[r²SCAN on r²SCAN+rVV10 geometries] (101) face of alpha-cristobalite SiO₂ carrying 4.9 hydroxyls per square nanometre as single silanols, reacted SiCl2 (turned into Cl2HOSi (with OH from the slab, on Si)), adsorbate coverage of 0.61 per nm² (remark: other products may be lower): vacuum-level shift upon adsorption (vs. the adsorbate-free surface) = 0.12 eV
[r²SCAN on r²SCAN+rVV10 geometries] bare monoclinic HfO2(001), reacted acetic acid (split into C2H3O (on Hf and O) and OH (on Hf)), coverage 0.95 per nm² (remark: the surface is metastable, as it has a lower form; other products may be lower): vacuum-level shift upon adsorption (vs. the adsorbate-free surface) = -0.63 eV
[r²SCAN on r²SCAN+rVV10 geometries] bare α-Al2O3(0001), intact adsorbed N2H4, coverage 0.73 per nm²: vacuum-level shift upon adsorption (vs. the adsorbate-free surface) = -0.36 eV
[r²SCAN on r²SCAN+rVV10 geometries] adsorbate-free Si(100) with buckled Si-Si dimers in a p(2×2) arrangement, reacted HfCl4 (split into Cl2Hf (on Si) and 2 × Cl (on Si)), adsorbate coverage of 0.85 per nm² (remark: other products may be lower): vacuum-level shift upon adsorption (vs. the adsorbate-free surface) = 0.26 eV
[r²SCAN on r²SCAN+rVV10 geometries] β-Si3N4(0001) with 6.0 F and 6.0 NH per nm², reacted AlMe2(OiPr) (split into C4H10AlFO (with F from the slab, on F) and CH3 (on Si)), adsorbate coverage of 0.67 per nm² (remark: other products may be lower): vacuum-level shift upon adsorption (vs. the adsorbate-free surface) = -0.03 eV